Calculated properties

crystal & case & method & remark & result \\
\hline
NH$_2$/NH-terminated amorphous Si$_3$N$_4$ (4.3 NH$_2$/nm², 4.3 NH/nm²) & reaction ZrCl4 → ZrCl3* + Cl*, 1.16 nm² supercell & r²SCAN+rVV10 & its edge-sharing tetrahedra may be unusually reactive; one patch of a glass that a learned potential made; other bonds change too; the slab has a lower form & Cl–Si bond length of the newly formed bond in the product 2.07 angstrom \\
amorphous MoO$_3$ with 4.1 × 10¹⁴ OH/cm² (model of Mo native oxide) & reaction butanal → C4H7O* + H* (as an enolate), surface cell area 1.46 nm², p = 10 Pa & transition-state theory on r²SCAN+rVV10 & this method missed its lab check on sticking probabilities; a by-product's leaving isn't counted; one patch of a glass that a learned potential made; the product can fall back, so it assumes a further step that takes 1 s; with estimated vibrations & common logarithm of the net per-site reaction rate in s⁻¹ at 150 °C, competition from other reactions ignored -9.3; common logarithm of the net per-site reaction rate in s⁻¹ at 250 °C, competition from other reactions ignored -10.3; common logarithm of the net per-site reaction rate in s⁻¹ at 350 °C, competition from other reactions ignored -11.0; common logarithm of the net per-site reaction rate in s⁻¹ at 450 °C, competition from other reactions ignored -11.5 \\